{"formula": "CHNH2* → NH2* + CH* on the Si-terminated (10-11) surface of hexagonal MoSi2", "xc": "optB88-vdW//rev-vdW-DF2", "remark": "the same calculation in rev-vdW-DF2 missed its lab check", "activation energy from the adsorbed reactant [eV]": 0.63}
{"formula": "bond-breaking step that turns adsorbed SiI3CH2CHCH2 into adsorbed SiI2CH2CHCH2 plus iodine adatom on Co/Si-terminated CoSi(100)", "xc": "harmonic transition-state theory on optB88-vdW//rev-vdW-DF2", "remark": "the same calculation in rev-vdW-DF2 missed its lab check on barriers", "log10 of the forward rate constant in s⁻¹ at 200 °C": 10.4, "log10 of the forward rate constant in s⁻¹ at 300 °C": 10.8, "log10 of the forward rate constant in s⁻¹ at 400 °C": 11.0, "log10 of the reactive uptake coefficient per gas-surface collision at T = 300 °C": 0.0}
{"formula": "Si4O5N2/Si(001)", "case": "Si atom (bonded to 4 O at 1.59 to 1.77 Å; 1.7 Å from the defect's centre; 3.4 Å into the amorphous Si4O5N2 from the interface) at an N vacancy (charge +1; 3.7 Å into the amorphous Si4O5N2 from the interface) in a stack", "xc": "r²SCAN ΔSCF on HSE06 geometries", "remark": "atoms' shifts narrowly missed their lab check; one small model of the interface; atoms move off their sites; the frozen core made Si's shifts 12% too large in test molecules; includes this model's interface dipole", "Si 2p CLS vs. the average BE inside defect-free Si [eV]": 5.36}
{"formula": "gas-phase reaction TiPh(NMe2)3 → Ti(NMe2)3 + Ph", "xc": "PBE0-D3(BJ)", "remark": "not checked against measurements", "bond dissociation enthalpy (BDE) at 298 K [kJ/mol]": 308.3, "entropy change of the reaction at 298 K and 1 bar [J/(mol K)]": 182}
{"formula": "O vacancy near the interface of amorphous SiO2 on single-layer MoS2", "case": "distance to interface 1 = 1.8 Å, in a-SiO2, Si coordination number 2", "xc": "HSE06+D3(BJ)", "remark": "one site in one model; includes a wider rearrangement of the stack; not converged with the cell's size; this method missed its lab check; includes rebonding", "ΔQ between the relaxed geometries of charge states +2 and 0 [amu^½ Å]": 63.1}
{"formula": "amorphous multicomponent oxide with In, Ga and Zn cations in a mole ratio of 3:1:2", "case": "In atom (bonded to 5 O; 2.83 Å from the defect) at interstitial H (charge -1; as a hydroxyl; nearest metals In at 2.7 Å, In at 2.8 Å, In at 2.8 Å, Ga at 2.9 Å and Zn at 3.3 Å)", "xc": "LAK on r²SCAN geometries", "remark": "such values missed their lab check, which had only other elements; a learned potential made the glass; it may ionize in a larger cell; metals trap two of the electrons, and in HSE06 such forms are almost never as stable as charge +1", "¹¹⁵In C_Q [MHz]": -271}
{"formula": "H_i in amorphous InGaZnO4 generated with a cooling rate of 270 K/ps", "case": "net charge +1, hydroxide with Ga–O = 1.89 and 2.31 Å, In–O = 2.27 Å, shortest noncovalent H···O distance 1.67 Å", "xc": "r2SCAN", "remark": "a learned potential made the glass; this method's wavenumbers just missed their lab check", "ω(O-H), harmonic stretch [cm⁻¹]": 2969, "O–H bond length [Å]": 1.002, "Bader charge of H [e]": 0.63}
{"formula": "InGaZnO4 (R3m) with F on 2.78% of the O sites (1.4×10²¹ cm⁻³)", "case": "crystal with Ga and Zn in separate layers, periodic array of neutral dopants, site beside 1 Ga and 3 Zn, at the undoped r2SCAN lattice, site symmetry m, no spin-orbit coupling", "xc": "TASK on r²SCAN geometries", "remark": "the same calculation in HSE06 missed its lab check; another form is close in energy, and other methods may prefer it", "Fermi level position with respect to the valence band edge (E_F − E_v) [eV]": 3.918, "increase in the optical gap ΔE_g,opt [eV]": 1.262, "electron Drude effective mass [mₑ]": 0.475, "unscreened free-carrier plasma energy [eV]": 1.99}